Calculations on the O atom (of those within 4 Å) whose 1s level changes most at an O vacancy (charge 0) in Ga-Zn-O in the amorphous phase (Ga:Zn at. ratio 1:5) with DFT-r2SCAN (remark: such values missed their lab check; a learned potential made the glass; some sites include a lasting rearrangement of the glass) yield a size of the quadrupole coupling C_Q of ¹⁷O (mean over 28 sites) of 3.42 MHz, a size of the quadrupole coupling C_Q of ¹⁷O (lowest of 28 sites) of 1.63 MHz, a size of the quadrupole coupling C_Q of ¹⁷O (highest of 28 sites) of 5.43 MHz, a scatter (1σ) of the size of the quadrupole coupling C_Q of ¹⁷O (over 28 sites) of 0.99 MHz, a size of the quadrupole coupling C_Q of ¹⁷O (mean over the 8 sites where it's bonded to 1 Ga and 2 Zn) of 4.24 MHz and a size of the quadrupole coupling C_Q of ¹⁷O (mean over the 6 sites where it's bonded to 1 Ga and 3 Zn) of 3.05 MHz.

Calculations on the O atom (of those within 4 Å) whose 1s level changes most at an O vacancy (charge +2) in amorphous Ga-Zn oxide (Ga:Zn = 1:1) with LAK on r²SCAN geometries (remark: such values missed their lab check; a learned potential made the glass; most sites include a lasting rearrangement of the glass) yield a size of the quadrupole coupling C_Q of ¹⁷O (mean over the 5 sites where it's bonded to 3 Ga) of 5.39 MHz, a size of the quadrupole coupling C_Q of ¹⁷O (mean over the 5 sites where it's bonded to 3 Ga and 1 Zn) of 2.75 MHz and a size of the quadrupole coupling C_Q of ¹⁷O (mean over the 7 sites where it's bonded to 1 Ga and 2 Zn) of 4.43 MHz.

Calculations on a hydroxyl's O at interstitial H (charge -1; with two electrons trapped on metals) in In-Ga-O in the amorphous phase (In:Ga at. ratio 3:1) with LAK on r²SCAN geometries (remark: such values missed their lab check; a learned potential made the glass; most sites may ionize in a larger cell; some sites aren't minima in HSE06; some sites include a lasting rearrangement of the glass; most sites are probably less stable than at charge +1) yield a size of the quadrupole coupling C_Q of ¹⁷O (mean over 32 sites) of 5.57 MHz, a size of the quadrupole coupling C_Q of ¹⁷O (lowest of 32 sites) of 1.40 MHz, a size of the quadrupole coupling C_Q of ¹⁷O (highest of 32 sites) of 7.72 MHz, a scatter (1σ) of the size of the quadrupole coupling C_Q of ¹⁷O (over 32 sites) of 1.30 MHz, a size of the quadrupole coupling C_Q of ¹⁷O (mean over the 13 sites where it's bonded to 2 In) of 6.15 MHz and a size of the quadrupole coupling C_Q of ¹⁷O (mean over the 5 sites where it's bonded to 2 In and 1 Ga) of 5.99 MHz.

Calculations on a hydroxyl's O at interstitial H (charge +1) in amorphous oxide with a metal composition of In:Ga:Zn = 4:1:1 with LAK on r²SCAN geometries (remark: such values missed their lab check; a learned potential made the glass; some sites aren't minima in HSE06; some sites include a lasting rearrangement of the glass) yield a size of the quadrupole coupling C_Q of ¹⁷O (mean over 30 sites) of 5.28 MHz, a size of the quadrupole coupling C_Q of ¹⁷O (lowest of 30 sites) of 3.19 MHz, a size of the quadrupole coupling C_Q of ¹⁷O (highest of 30 sites) of 7.06 MHz, a scatter (1σ) of the size of the quadrupole coupling C_Q of ¹⁷O (over 30 sites) of 1.02 MHz, a size of the quadrupole coupling C_Q of ¹⁷O (mean over the 4 sites where it's bonded to 2 In) of 5.44 MHz and a size of the quadrupole coupling C_Q of ¹⁷O (mean over the 4 sites where it's bonded to 2 In and 1 Ga) of 5.39 MHz.